Simulation summary

Au$_4$GaSc$_2$Zn [R$\bar{3}$m]
functional: HISS
computed E$_{gap}$: 0.00 eV

WIr3Co2 [C2/m], (110) surface, 7.6 Å film
functional: DFT-HSE06
computed E$_{gap}$: 0.00 eV

Fe$_4$MnNi$_2$Pt [Cm], (010)-oriented surface, d$_{slab}$ = 4.1 Å
functional: DFT-HSE06
computed E$_{gap}$: 0.00 eV

Mg$_3$Sr$_4$Zn$_2$ [C2/m], (110)-oriented surface, d$_{slab}$ = 17.0 Å
functional: DFT-r2SCAN
computed E$_{gap}$: 0.00 eV

Rh3Co4 [R3m]
functional: vdW-DF-C09
computed E$_{gap}$: 0.00 eV

antifluorite Br$_6$K$_2$Re [Fm$\bar{3}$m]
functional: DFT (LDA)
remark: not the ground state
computed E$_{gap}$: 0.19 eV

AlPdY$_4$Zn$_2$ [R$\bar{3}$m], (10$\bar{1}$0)-oriented surface, d$_{slab}$ = 4.3 Å
functional: HSEsol
computed E$_{gap}$: 0.00 eV

γ-As$_2$Rh$_2$Sr, (100)-oriented surface, d$_{slab}$ = 4.0 Å
functional: r2SCAN+SOC
computed E$_{gap}$: 0.00 eV